DFT results

At the RPBE on rescaled r2SCAN geometries level, (10-10) cleavage with Cr replacing Ta atoms at the fracture plane in tantalum nitride (TaN) (space group P-6m2) (WC-type structure, 2.95 Cr per nm² or 1 per 4 primitive cells of the plane, neutral cell, cut between atomic planes 1.70 Å apart, with N outermost on one side and Ta on the other) (remark: not checked against measurements; may be of another magnetic state) shows a change in the rigid work of separation per Cr atom (from the pure crystal's) of -1.83 eV, a peak traction (in rigid separation, estimated at r2SCAN's peak opening) of 44.6 GPa and a relative change in the peak traction (from the pure crystal's, estimated at r2SCAN's peak opening) of -19.4 %.